Computed values

With DFT-PBEsol, we obtain for Cd2Sn5S7 (R3m) (on the lattice of Cd2Zn5S7) a density of states within about 0.4 eV of the Fermi energy of 0.313 states/eV per atom.